DFT results

Within HSE06, a Ga–Hf defect pair (Ga_Al–Hf_Al) in wurtzite AlN (charge 0, spin 1/2, about C1 symmetry, nucleus: Al with 4 N at 1.90 to 1.92 Å, 2.98 Å from the atom with the most spin) is found to have a quadrupole coupling constant CQ(²⁷Al) of -1.81 MHz, a quadrupole asymmetry parameter of 0.59, a Voronoi atomic spin population ρ of 0.124 electrons, a s-orbital spin population in the atom's PAW sphere of 0.001 electrons, a p-orbital spin population in the atom's PAW sphere of 0.014 electrons and a d-orbital spin population in the atom's PAW sphere of 0.013 electrons.